perovskite-structured SrTiO3 with 1 vacancy on the Ti sublattice and 2 on the O sublattice per 8 f.u., lowest-energy config. found, stress = 0, SG P1, pseudocubic a ≤ b ≤ c by PBEsol (remark: not checked against measurements) -> unit cell parameter a 3.860 Å, cell length b 3.862 Å, c lattice parameter 3.944 Å, V/Z 58.80 Å3, average cation–anion–cation bond angle between linked octahedra 167.3 degrees, maximum lattice angle deviation from 90° 0.5 degrees